The recoil ejection of OH from the surface of amorphous SiO2 with 2.1 OSiMe3 and 2.1 OH per nm² (kick along the outward normal to the group OH as a whole, which has 1 O-Si bond to the surface and whose O lies 4.09 Å below the highest atom, 1.45 nm² cell at 0 K) was studied in r2SCAN+rVV10 on r2SCAN geometries (remark: not checked against measurements; a learned potential made the glass), where its rigid separation energy of neutral OH from the surface (no atoms relaxed) equals 6.15 eV.

Within PBEsol on r2SCAN geometries, the recoil ejection of Al2Cl5 from the surface of hydroxylated α-Al2O3(0001), with 15.3 bridging OH per nm², then modified (OH replaced by Cl: 15.3 per nm²) (outward momentum normal to the surface imparted to the entire Al2Cl5 moiety, attached via 2 Al–Cl bonds with its Al lying 1.71 Å beneath the topmost atom, 1.37 nm² simulation cell, 0 K) (remark: not checked against measurements) is found to have a rigid separation energy of neutral Al2Cl5 from the surface (no atoms relaxed) of 4.70 eV.

The recoil ejection of O from the surface of pristine Al(110) after an uptake of 6.7 O atoms nm⁻² (topmost O, bonded to 2 Al atoms of the slab, initial velocity along the outward normal, 0.90 nm² supercell, T = 0 K) was studied in r2SCAN+rVV10 on r2SCAN geometries (remark: the same calculation in r2SCAN missed its lab check on differences between elements' cohesive energies), where its ΔE for removal of neutral O to infinity (all atoms frozen) equals 8.70 eV.

Within r²SCAN, the recoil ejection of N from the surface of pristine Mo(100) after an uptake of 15.2 N atoms nm⁻² (topmost N, bonded to 3 Mo atoms of the slab, initial velocity along the outward normal, 0.79 nm² supercell, T = 0 K) (remark: this method missed its lab check on differences between elements' cohesive energies) is found to have a ΔE for removal of neutral N to infinity (all atoms frozen) of 7.80 eV.

The recoil ejection of S from the surface of pristine Cu(111) after an uptake of 9.1 S atoms nm⁻² (topmost S, bonded to 3 Cu atoms of the slab, initial velocity along the outward normal, 0.66 nm² supercell, T = 0 K) was studied in RPBE on r2SCAN geometries (remark: the same calculation in r2SCAN missed its lab check on differences between elements' cohesive energies), where its ΔE for removal of neutral S to infinity (all atoms frozen) equals 5.32 eV.

The recoil ejection of Pt from the surface of clean Pt(111) (kick polar angle 25° measured from the outward normal, azimuth drawn at random among open directions, outermost Pt having 9 Pt–Pt bonds to the surface, cell of 0.80 nm² at 0 K) was studied in r²SCAN (remark: this method missed its lab check on differences between elements' cohesive energies; r2SCAN probably overstates the slab's magnetism), where its ΔE for removal of neutral Pt to infinity (all atoms frozen) equals 7.06 eV.

The recoil ejection of S2MoF3 from the surface of monolayer of MoS2, then modified (added F: 2.9 per nm²) (kick along the outward normal to the group S2MoF3 as a whole, which has 2 S-Mo bonds to the surface and whose S lies 3.93 Å below the highest atom, 1.40 nm² cell at 0 K) was studied in r2SCAN+rVV10 on r2SCAN geometries (remark: not checked against measurements), where its rigid separation energy of neutral S2MoF3 from the surface (no atoms relaxed) equals 3.56 eV.

The recoil ejection of SiHO2 from the surface of Si0.5Ge0.5(100)-(2 × 1) with singly H-capped dimer atoms and 6.5 × 10¹⁴ cm⁻² of added O (kick along the outward normal to the group SiHO2 as a whole with ligands that it shared with its neighbours, which has 1 Si-O, 1 O-Ge and 1 O-Si bonds to the surface and whose Si lies 1.21 Å below the highest atom, 1.22 nm² cell at 0 K) was studied in r²SCAN (remark: not checked against measurements), where its rigid separation energy of neutral SiHO2 from the surface (no atoms relaxed) equals 12.19 eV.

Within r2SCAN+rVV10 on r2SCAN geometries, the recoil ejection of HfF from the surface of amorphous HfO2 with 6.7 OH per nm², then with OH replaced by F at 1.7 per nm² (outward momentum normal to the surface imparted to the entire HfF moiety, attached via 5 Hf–O bonds with its Hf lying 3.22 Å beneath the topmost atom, 1.19 nm² simulation cell, 0 K) (remark: not checked against measurements; a learned potential made the glass) is found to have a rigid separation energy of neutral HfF from the surface (no atoms relaxed) of 20.13 eV.

Within HSE06 on r2SCAN geometries, the recoil ejection of H from the surface of (100) germanium substrate, originally bare with buckled dimers in a p(2×2) pattern, that has taken up 3.1 × 10¹⁴ HF/cm² (primary knock-on atom H, 0.12 Å deeper than the outermost atom, 1 H–Ge bond to the slab, directed along the normal toward vacuum, 1.28 nm² cell, 0 K) (remark: the same calculation in r2SCAN missed its lab check on differences between elements' cohesive energies) is found to have a ΔE for removal of neutral H to infinity (all atoms frozen) of 3.14 eV.

The recoil ejection of H from the surface of (110) face of silicon with every top atom singly terminated by hydrogen and a subsequent HF loading of 4.8 nm⁻² (primary knock-on atom H, 0.05 Å deeper than the outermost atom, 1 H–Si bond to the slab, directed along the normal toward vacuum, 1.25 nm² cell, 0 K) was studied in PBEsol on r2SCAN geometries (remark: the same calculation in r2SCAN missed its lab check on differences between elements' cohesive energies), where its ΔE for removal of neutral H to infinity (all atoms frozen) equals 3.85 eV.